Computed values

r2SCAN-L predicts that MoSi2-type Hf2Cu (space group I4/mmm) has a formation energy from the elements of -0.14 eV per atom.